Q: What does DFT-r2SCAN give for Ca2MnAlSi2 (space group P-3m1)?
A: The crystal density is 2.72 g/cm^3, the ΔE vs. competing phases is 154 meV atom⁻¹, the cohesive energy per atom is 3.75 eV atom⁻¹ and the D(EF) is 0.36 per eV per atom.

Task: estimate the r²SCAN+U result for MgMoO3 (space group Cmcm).
Answer: crystal density 5.02 g/cm^3 and ΔE vs. competing phases 225 meV atom⁻¹

Task: estimate the DFT-r2SCAN result for ZrSnGe (space group Immm).
Answer: crystal density 6.91 g/cm^3, ΔE vs. competing phases 106 meV atom⁻¹, cohesive energy per atom 4.75 eV atom⁻¹ and D(EF) 0.39 per eV per atom

Q: What does DFT-r2SCAN give for CrVSiO4F (space group C2/c)?
A: The crystal density is 3.83 g/cm^3, the ΔE vs. competing phases is 81 meV atom⁻¹, the cohesive energy per atom is 5.81 eV atom⁻¹ and the D(EF) is 0.51 per eV per atom.

Task: estimate the DFT-PBEsol result for Fe5Be6Zn2 (space group R-3m).
Answer: crystal density 6.27 g/cm^3, ΔE vs. competing phases 88 meV atom⁻¹ and D(EF) 0.54 per eV per atom

Task: estimate the DFT-r2SCAN result for Sr2AlIrS5 (space group P3m1).
Answer: crystal density 4.57 g/cm^3, ΔE vs. competing phases 260 meV atom⁻¹ and cohesive energy per atom 4.59 eV atom⁻¹

Q: What does r²SCAN+rVV10 give for CoGa2Se3 (space group P-3m1)?
A: The crystal density is 5.58 g/cm^3, the ΔE vs. competing phases is 65 meV atom⁻¹, the cohesive energy per atom is 3.71 eV atom⁻¹ and the D(EF) is 0.15 per eV per atom.

Task: estimate the DFT-r2SCAN result for YAg3PdO4 (space group P4/nmm).
Answer: crystal density 6.78 g/cm^3, ΔE vs. competing phases 324 meV atom⁻¹, cohesive energy per atom 4.15 eV atom⁻¹ and D(EF) 0.23 per eV per atom

Task: estimate the r²SCANh result for Ba2Sm2ZnMn2FeO10 (space group P-4m2).
Answer: crystal density 6.77 g/cm^3

Q: What does DFT-r2SCAN give for Sr3BiN (space group P63/mmc)?
A: The crystal density is 5.54 g/cm^3 and the ΔE vs. competing phases is -167 meV atom⁻¹.

Task: estimate the DFT-r2SCAN result for Sc2FePt (space group Fm-3m).
Answer: crystal density 8.43 g/cm^3, ΔE vs. competing phases 143 meV atom⁻¹, cohesive energy per atom 5.24 eV atom⁻¹ and D(EF) 0.66 per eV per atom

Q: What does r²SCAN+rVV10 give for Y2TaTe5 (space group P-1)?
A: The crystal density is 6.63 g/cm^3, the ΔE vs. competing phases is 70 meV atom⁻¹, the cohesive energy per atom is 4.84 eV atom⁻¹ and the D(EF) is 0.26 per eV per atom.

Q: What does DFT-r2SCAN give for Sr2ZnSeO6 (space group R-3m)?
A: The crystal density is 5.69 g/cm^3, the ΔE vs. competing phases is 78 meV atom⁻¹ and the cohesive energy per atom is 4.43 eV atom⁻¹.

Task: estimate the r²SCAN+rVV10 result for BiInWSe5 (space group P1).
Answer: crystal density 7.39 g/cm^3, ΔE vs. competing phases 43 meV atom⁻¹ and cohesive energy per atom 3.92 eV atom⁻¹

Q: What does r²SCAN+rVV10 give for Cu2VS2 (space group P2/m)?
A: The crystal density is 4.92 g/cm^3, the ΔE vs. competing phases is 355 meV atom⁻¹, the cohesive energy per atom is 4.26 eV atom⁻¹ and the D(EF) is 0.26 per eV per atom.

Task: estimate the r²SCAN+U result for NiIn3O6 (space group Ibca).
Answer: crystal density 6.79 g/cm^3 and ΔE vs. competing phases 78 meV atom⁻¹

Q: What does DFT-r2SCAN give for Li4O (space group Pmmn)?
A: The crystal density is 1.09 g/cm^3, the ΔE vs. competing phases is 35 meV atom⁻¹, the cohesive energy per atom is 2.98 eV atom⁻¹ and the D(EF) is 0.17 per eV per atom.

Task: estimate the DFT-r2SCAN result for Sr5PtC2S2 (space group C2/m).
Answer: crystal density 4.25 g/cm^3, ΔE vs. competing phases 39 meV atom⁻¹, cohesive energy per atom 4.79 eV atom⁻¹ and D(EF) 0.14 per eV per atom

Q: What does DFT-r2SCAN give for YSc5N6 (space group C2/m)?
A: The crystal density is 4.61 g/cm^3, the ΔE vs. competing phases is 39 meV atom⁻¹ and the cohesive energy per atom is 6.52 eV atom⁻¹.

Q: What does r²SCAN+U give for CaYNiF7 (space group P21/m)?
A: The crystal density is 4.08 g/cm^3 and the ΔE vs. competing phases is 58 meV atom⁻¹.

Q: What does DFT-r2SCAN give for HfZr5W2Re10 (space group R3m)?
A: The crystal density is 15.08 g/cm^3, the ΔE vs. competing phases is 13 meV atom⁻¹, the cohesive energy per atom is 7.37 eV atom⁻¹ and the D(EF) is 0.96 per eV per atom.

Q: What does DFT-r2SCAN give for BaPdAl2O5 (space group P21/c)?
A: The crystal density is 4.50 g/cm^3, the ΔE vs. competing phases is 63 meV atom⁻¹ and the cohesive energy per atom is 5.71 eV atom⁻¹.

Q: What does r²SCAN+rVV10 give for Sr2Y2Se5 (space group Pnnm)?
A: The crystal density is 4.90 g/cm^3, the ΔE vs. competing phases is 17 meV atom⁻¹ and the cohesive energy per atom is 5.19 eV atom⁻¹.

Task: estimate the DFT-r2SCAN result for HfTi3Fe2Pd3Sn4 (space group P42mc).
Answer: crystal density 8.45 g/cm^3, ΔE vs. competing phases 21 meV atom⁻¹, cohesive energy per atom 4.74 eV atom⁻¹ and D(EF) 0.20 per eV per atom